First-principles data

r2SCAN+rVV10 with HSE06 band edges + a hydrogenic model with r2SCAN's band mass gives the silver interstitial (Ag_i) in wurtzite CdSe (growth conditions chosen to minimise the dopant's formation energy, Ag chemical potential 0 eV referenced to the element) (remark: a lower state may be missing; not checked against measurements) an E_f(q = 0, E_F = E_VBM) of 1.33 eV. r2SCAN with HSE06 band edges predicts that ruthenium replacing lanthanum (Ru_La) in rhombohedral perovskite LaAlO3 (under the most favourable growth conditions for the dopant, Δμ_Ru = 0 eV and Δμ_La = -7.09 eV relative to the elemental phases) (remark: not checked against measurements) has an E_f(q = +3, E_F = E_VBM) of -1.07 eV, an E_f(q = +2, E_F = E_VBM) of 0.14 eV, an E_f(q = +1, E_F = E_VBM) of 1.08 eV, an E_f(q = 0, E_F = E_VBM) of 3.03 eV, an E_f(q = -1, E_F = E_VBM) of 5.78 eV and an E_f(q = -2, E_F = E_VBM) of 9.47 eV. r2SCAN with HSE06 band edges predicts that the arsenic interstitial (As_i) in ordered Ga0.75Al0.25P in P-43m (chemically ordered alloy, growth conditions giving the lowest formation energy, Δμ(As) = 0 eV with respect to elemental As) (remark: a lower state may be missing; the guest may have taken a host atom's site; not checked against measurements) has an E_f(q = +1, E_F = E_VBM) of 2.83 eV and a defect formation energy at mid-gap of 3.98 eV. r2SCAN+rVV10 with HSE06 band edges + a hydrogenic model with r2SCAN's band mass gives gadolinium replacing cadmium (Gd_Cd) in wurtzite CdS (under the most favourable growth conditions for the dopant, Δμ_Gd = -3.68 eV and Δμ_Cd = 0 eV relative to the elemental phases) (remark: the guest's 4f shell is frozen; not checked against measurements) an E_f(q = 0, E_F = E_VBM) of 1.45 eV. r2SCAN+rVV10 with HSE06 band edges gives Sb on Pb's site in rock-salt PbSe in Fm-3m (in the growth that favours it most, with chemical potentials relative to the elements of 0 eV for Sb and -0.85 eV for Pb) (remark: not checked against measurements) an E_f(q = +1, E_F = E_VBM) of -0.10 eV and a defect formation energy at mid-gap of 0.27 eV. r2SCAN with HSE06 band edges gives Si on S's site in Zn4SeS3 in P-43m (an ordered alloy, in the growth that favours it most, with chemical potentials relative to the elements of 0 eV for Si and -1.97 eV for S) (remark: not checked against measurements) an E_f(q = +3, E_F = E_VBM) of 0.92 eV, an E_f(q = +2, E_F = E_VBM) of 1.34 eV, an E_f(q = +1, E_F = E_VBM) of 1.88 eV, an E_f(q = 0, E_F = E_VBM) of 2.59 eV, an E_f(q = -1, E_F = E_VBM) of 4.28 eV and an E_f(q = -2, E_F = E_VBM) of 6.71 eV. r2SCAN with HSE06 band edges + a polaron self-interaction correction gives lithium replacing aluminum (Li_Al) in ordered In0.5Al0.5P in P-4m2 (under the most favourable growth conditions for the dopant, Δμ_Li = -1.19 eV and Δμ_Al = -1.38 eV relative to the elemental phases) (remark: not checked against measurements) an E_f(q = -1, E_F = E_VBM) of 2.90 eV. HSE06 gives carbon replacing boron (C_B) in Al7BN8 in Cm (chemically ordered alloy, elemental reservoirs (Δμ_i = 0 for all species)) (remark: not checked against measurements) an E_f(q = -2, E_F = E_VBM) of 12.81 eV. r2SCAN+rVV10 with HSE06 band edges + a hydrogenic model with r2SCAN's band mass gives interstitial Au in rhombohedral Bi2Se3 in R-3m (in the growth that favours it most, with chemical potentials relative to the elements of 0 eV for Au) (remark: a lower state may be missing; not checked against measurements) an E_f(q = 0, E_F = E_VBM) of 1.25 eV. r2SCAN with HSE06 band edges gives the silver interstitial (Ag_i) in ordered Hf0.5Zr0.5O2 in P-1 (chemically ordered alloy, growth conditions giving the lowest formation energy, Δμ(Ag) = 0 eV with respect to elemental Ag) (remark: a lower state may be missing; an unsure finite-size correction; not checked against measurements) an E_f(q = +3, E_F = E_VBM) of -1.48 eV. r2SCAN+rVV10 with HSE06 band edges gives the tungsten interstitial (W_i) in stibnite Sb2S3 in Pnma (growth conditions chosen to minimise the dopant's formation energy, W chemical potential -1.68 eV referenced to the element) (remark: a lower state may be missing; not checked against measurements) an E_f(q = -2, E_F = E_VBM) of 6.75 eV, an E_f(q = -3, E_F = E_VBM) of 8.29 eV and an E_f(q = -4, E_F = E_VBM) of 9.71 eV. r2SCAN+rVV10 with HSE06 band edges + a hydrogenic model with r2SCAN's band mass predicts that beryllium replacing antimony (Be_Sb) in rhombohedral Sb2Te3 in R-3m (under the most favourable growth conditions for the dopant, Δμ_Be = -0.92 eV and Δμ_Sb = -0.33 eV relative to the elemental phases) (remark: an unsure finite-size correction; not checked against measurements) has an E_f(q = 0, E_F = E_VBM) of 0.76 eV.